Compound & Symmetry & Functional & Result \\
\hline
CaIrGa4 & Pmma & r2SCAN & interband ε2 (0.5 eV) 30; interband ε2 (0.75 eV) 15; interband ε2 (1 eV) 14; interband ε2 (1.25 eV) 17; interband ε2 (1.5 eV) 18; interband ε2 (2 eV) 31 \\
CS2Sc4 & #65 & r2SCAN & interband ε2 (0.5 eV) 23; interband ε2 (0.75 eV) 25; interband ε2 (1 eV) 16; interband ε2 (1.25 eV) 11; interband ε2 (1.5 eV) 9.1; interband ε2 (2 eV) 7.0 \\
Ti3AuC & P21/m & r2SCAN & interband ε2 (0.5 eV) 70; interband ε2 (0.75 eV) 44; interband ε2 (1 eV) 29; interband ε2 (1.25 eV) 24; interband ε2 (1.5 eV) 23; interband ε2 (2 eV) 19 \\
Ga2RhTi2 & #127 & r2SCAN & interband ε2 (0.5 eV) 35; interband ε2 (0.75 eV) 31; interband ε2 (1 eV) 37; interband ε2 (1.25 eV) 31; interband ε2 (1.5 eV) 25; interband ε2 (2 eV) 29 \\
SnNbTe2 & P-6m2 & r²SCAN+rVV10 & interband ε2 (0.5 eV) 32; interband ε2 (0.75 eV) 23; interband ε2 (1 eV) 10; interband ε2 (1.25 eV) 10; interband ε2 (1.5 eV) 11; interband ε2 (2 eV) 15 \\
Sc4AsTeSe2 & P2/m & r2SCAN & interband ε2 (0.5 eV) 24; interband ε2 (0.75 eV) 7.1; interband ε2 (1 eV) 11; interband ε2 (1.25 eV) 13; interband ε2 (1.5 eV) 7.6; interband ε2 (2 eV) 4.6 \\
ordered YSb0.2As0.8 & #87 & r²SCAN+rVV10 & interband ε2 (3 eV) 9.9; interband ε2 (5 eV) 9.3 \\
As2Ni3Se2 & #12 & r2SCAN & interband ε2 (0.5 eV) 64; interband ε2 (0.75 eV) 55; interband ε2 (1 eV) 50; interband ε2 (1.25 eV) 39; interband ε2 (1.5 eV) 31; interband ε2 (2 eV) 19 \\
Pt4RhTi & #12 & r2SCAN & interband ε2 (3 eV) 20; interband ε2 (5 eV) 6.3 \\
La2IrZn & P21/m & r2SCAN & interband ε2 (0.5 eV) 84; interband ε2 (0.75 eV) 46; interband ε2 (1 eV) 34; interband ε2 (1.25 eV) 26; interband ε2 (1.5 eV) 18; interband ε2 (2 eV) 13 \\
AlCu9Sr2 & #65 & r2SCAN & interband ε2 (0.5 eV) 82; interband ε2 (0.75 eV) 45; interband ε2 (1 eV) 28; interband ε2 (1.25 eV) 18; interband ε2 (1.5 eV) 14; interband ε2 (2 eV) 8.3 \\
DyRhBi & P-62m & r2SCAN & interband ε2 (3 eV) 18; interband ε2 (5 eV) 11 \\
ZrRhIrCu & Pmmm & r2SCAN & interband ε2 (0.5 eV) 40; interband ε2 (0.75 eV) 29; interband ε2 (1 eV) 24; interband ε2 (1.25 eV) 17; interband ε2 (1.5 eV) 18; interband ε2 (2 eV) 36 \\
LaMg2Y & #123 & r2SCAN & interband ε2 (3 eV) 10; interband ε2 (5 eV) 5.2 \\
cubic BaFeO3 & Pm-3m & r²SCAN+U & interband ε2 (3 eV) 8.2; interband ε2 (5 eV) 0.46 \\
Ag2LaMg4 & #65 & r2SCAN & interband ε2 (0.5 eV) 87; interband ε2 (0.75 eV) 43; interband ε2 (1 eV) 22; interband ε2 (1.25 eV) 24; interband ε2 (1.5 eV) 20; interband ε2 (2 eV) 12 \\
BiIn3Te & #11 & r²SCAN+rVV10 & interband ε2 (3 eV) 18; interband ε2 (5 eV) 5.2 \\
CaIr2Si2 & #139 & r2SCAN & interband ε2 (3 eV) 7.3; interband ε2 (5 eV) 7.2 \\
AlIr4Sc5 & #123 & r2SCAN & interband ε2 (3 eV) 9.5; interband ε2 (5 eV) 18 \\
Ba2Pt6GaSi & R-3m & r2SCAN & interband ε2 (3 eV) 12; interband ε2 (5 eV) 5.3 \\
IrPd2Bi4 & C2/m & r2SCAN & interband ε2 (3 eV) 14; interband ε2 (5 eV) 5.9 \\
CuSeTe2Y4 & #10 & r²SCAN+rVV10 & interband ε2 (3 eV) 7.8; interband ε2 (5 eV) 8.7 \\
Au6Cu2Zn & #12 & r2SCAN & interband ε2 (0.5 eV) 81; interband ε2 (0.75 eV) 61; interband ε2 (1 eV) 26; interband ε2 (1.25 eV) 11; interband ε2 (1.5 eV) 5.9; interband ε2 (2 eV) 4.9 \\
Ga2La6Pd & #189 & r2SCAN & interband ε2 (3 eV) 8.8; interband ε2 (5 eV) 6.4 \\
CuGa2NiRh4 & #123 & r2SCAN & interband ε2 (0.5 eV) 36; interband ε2 (0.75 eV) 42; interband ε2 (1 eV) 36; interband ε2 (1.25 eV) 31; interband ε2 (1.5 eV) 30; interband ε2 (2 eV) 24 \\
Ag3MgSr4 & #25 & r2SCAN & interband ε2 (3 eV) 2.9; interband ε2 (5 eV) 2.4 \\
Sc5Rh4In & P4/mmm & r2SCAN & interband ε2 (0.5 eV) 79; interband ε2 (0.75 eV) 59; interband ε2 (1 eV) 35; interband ε2 (1.25 eV) 24; interband ε2 (1.5 eV) 17; interband ε2 (2 eV) 13 \\
In15Mg4Sn & #123 & r2SCAN & interband ε2 (0.5 eV) 232; interband ε2 (0.75 eV) 138; interband ε2 (1 eV) 102; interband ε2 (1.25 eV) 55; interband ε2 (1.5 eV) 31; interband ε2 (2 eV) 13 \\
In2NSr4 & #141 & r2SCAN & interband ε2 (3 eV) 9.1; interband ε2 (5 eV) 4.3 \\
Ba2HoO6Re & #225 & r2SCAN & interband ε2 (3 eV) 0.12; interband ε2 (5 eV) 5.0 \\
B2Co2La3N3 & #139 & r2SCAN & interband ε2 (0.5 eV) 6.9; interband ε2 (0.75 eV) 7.0; interband ε2 (1 eV) 9.5; interband ε2 (1.25 eV) 11; interband ε2 (1.5 eV) 12; interband ε2 (2 eV) 13 \\
AuMg6Sn2 & #71 & r2SCAN & interband ε2 (3 eV) 23; interband ε2 (5 eV) 4.3 \\